Simulation summary

rVV10 predicts that C5H8O3S2 (P21/c, no. 14) (under an applied pressure of 2 GPa) (remark: doubtful: two programs disagree under rVV10) has a reciprocal of the direction-averaged inverse hole effective mass of 3.642 m₀.